Calculated properties

formula	case	theory	remark	result
amorphous SiO$_2$ with 4.1×10¹⁴ OH/cm²	reaction O-H* + HfCp2Me2 → O-Hf(C5H5)2Me* + CH4 (HfCp2Me2 = bis(cyclopentadienyl)dimethylhafnium) at a full inhibitor layer of acetic acid (bound by AcOH + OH* → C2H3O2* + H2O; 3.4 per nm²), simulation cell cross-section 1.45 nm²	r²SCAN+rVV10	one patch of a glass that a learned potential made; the slab has a lower form	net Bader charge of the reacting O atom at the TS -1.53 e; net Bader charge of the reacting H atom at the TS 0.50 e; net Bader charge of the reacting Hf atom at the TS 2.24 e; net Bader charge of the reacting C atom at the TS -0.53 e
low-density a-InGaZnO$_4$ model with ρ = 5.53 g·cm⁻³	Zn atom (bonded to 4 O; 3.42 Å from the defect) at an O vacancy holding one H (charge +1; as H on metal; the missing O was bonded to 3 Ga and 1 Zn; nearest metals Ga at 2.1 Å, Zn at 2.2 Å, Ga at 2.4 Å, Ga at 2.5 Å and Ga at 3.1 Å)	r2SCAN	not checked against measurements; a learned potential made the glass; the structure isn't a minimum in HSE06; without the cell's charged background, about 0.2 eV higher per unit of positive charge; with the core hole its sign may differ	Zn 1s XPS binding energy shift (initial-state approximation) referenced to the mean of all Zn sites in the defect-free film 0.01 eV; initial-state Zn 1s core-level shift (CLS) from the same atom's binding energy in the pristine structure -0.06 eV